crystal  space group  method  result
Sr2CaPd7B2  R-3m, No. 166  r²SCAN  dNN(Pd–B) 2.15 Å; nearest-neighbour spacing d(Pd–Pd) 2.76 Å; dNN(Ca–Pd) 3.13 Å; dNN(Sr–Pd) 3.25 Å
Ca7Ge6  Pnma, No. 62  r²SCAN  elastic tensor component C11 77.8 GPa; elastic tensor component C12 24.9 GPa; elastic tensor component C13 30.3 GPa; elastic tensor component C22 83.5 GPa; elastic tensor component C23 30.1 GPa; elastic tensor component C33 79.9 GPa
AgSbSe2  C2/c, No. 15  r²SCAN+rVV10  band gap pressure coefficient -206 meV/GPa; computed band-gap deformation potential dE_g/d ln V 4.53 eV; bulk modulus 22.0 GPa
K5SnAs3  P21/c, No. 14  r²SCAN+rVV10  computed SOC-corrected minimum direct gap 0.98 eV
V3Ni4As4  Pm, No. 6  r²SCAN  ΔHf -0.5 eV per atom
Sc2GeSe  R-3m  r²SCAN  unscreened plasma frequency 2.46 eV; RMS Fermi velocity 5.73 ×10⁵ m/s; product of electrical resistivity ρ and carrier mean free path λ 47.4 ×10⁻¹⁶ Ω m²; smallest principal plasma frequency 2.26 eV; largest intraband plasma frequency 2.56 eV; resistivity–mean free path product along the best axis 44.4 ×10⁻¹⁶ Ω m²
Fe6CoRh5  Immm, No. 71  r²SCAN  Fe-3d N(EF) per eV per Fe atom 1.17; Co-3d N(EF) per eV per Co atom 0.17; Rh-4d N(EF) per eV per Rh atom 0.29
AgAuZn3  Pnma, No. 62  r²SCAN  Ag 4d orbital occupancy per atom 9.9; mean energy of the filled silver 4d states measured from the Fermi level -5.09 eV; Au 5d orbital occupancy per atom 9.8; mean energy of the filled gold 5d states measured from the Fermi level -5.22 eV; Zn 3d orbital occupancy per atom 10; mean energy of the filled zinc 3d states measured from the Fermi level -7.76 eV
CaScGa  P4/nmm  r²SCAN  optical absorption per unit volume of a small spherical particle in water between 400 and 700 nm 16 μm²/μm³; optical absorption per unit volume of a small spherical particle in water between 700 and 1350 nm 5.5 μm²/μm³
Mo4Mn2Al3C3  C2/c  r²SCAN  ρλ figure of merit along the worst transport axis 28.4 ×10⁻¹⁶ Ω m²; current spin polarization -25 %
Rb2CuGeCl5  Cmc21, No. 36  r²SCAN+rVV10  E_hull 59 meV per atom; cohesion energy 3.31 eV per atom; volumetric mass density 3.35 g cm⁻³
ZrIrIn  P-62m, No. 189  r²SCAN  unscreened plasma frequency 1.87 eV; RMS Fermi velocity 2.97 ×10⁵ m/s; product of electrical resistivity ρ and carrier mean free path λ 45.5 ×10⁻¹⁶ Ω m²; smallest principal plasma frequency 1.78 eV; largest intraband plasma frequency 2.02 eV; resistivity–mean free path product along the best axis 40.0 ×10⁻¹⁶ Ω m²
BaLaAu2  Pmn21, No. 31  r²SCAN  ρλ figure of merit along the worst transport axis 27.3 ×10⁻¹⁶ Ω m²
BaLaAuSe3  P21/m  r²SCAN+rVV10  ΔHf -1.8 eV per atom
EuDyCuS3  Pnma, No. 62  r²SCAN  highest spin magnetic moment μ_spin in any atom-centered sphere with the dysprosium 4f moments left out 6.83 μ_B; ΔE (lowest non-altermagnetic order minus lowest altermagnetic order) -0.4 meV per magnetic atom
Ta3Au  P4/mmm, No. 123  r²SCAN  mean atoms-in-molecules (AIM) basin volume for Ta 16.4 Å^3; mean atoms-in-molecules (AIM) basin volume for Au 21.6 Å^3
C16H28Cl6MnN4  P-1, No. 2  r²SCAN+rVV10  Curie-Weiss temperature θCW -1.4 K
C20H18CdN2O10  P-1, No. 2  r²SCAN+rVV10  effective mass mn* for electrons 10° away from [1−10] 2.2 m_e; effective mass mn* for electrons 7° away from [11−1] 11 m_e; me* (21° from [001]) 18 m_e
Ca4NBr5  C2/m, No. 12  r²SCAN+rVV10  N 2p orbital occupancy per atom 4.9; N 2p-band center vs. VBM (occupied states) -0.26 eV; Br 4p orbital occupancy per atom 5.7; Br 4p-band center vs. VBM (occupied states) -2.72 eV
Y3MgIr2  P4/mmm, No. 123  r²SCAN  cell volume per atom 23 Å³/atom
AgIn4SbSe8  R3m  r²SCAN+rVV10  unscreened plasma frequency 0.81 eV; RMS Fermi velocity 2.67 ×10⁵ m/s; product of electrical resistivity ρ and carrier mean free path λ 289 ×10⁻¹⁶ Ω m²; smallest principal plasma frequency 0.78 eV; largest intraband plasma frequency 0.87 eV; resistivity–mean free path product along the best axis 258 ×10⁻¹⁶ Ω m²
Sr2ScRh4Sb3  P-4m2, No. 115  r²SCAN  average interband contribution to Im(ε) in the 800–2500 nm range 29
Y2RuRhZn  Imm2, No. 44  r²SCAN  reflectance trough wavelength 520 nm; R at the reflectance dip 45 %
Ti4N3  I4/mmm, No. 139  r²SCAN  mean atoms-in-molecules (AIM) basin volume for Ti 10.2 Å^3; mean atoms-in-molecules (AIM) basin volume for N 11.5 Å^3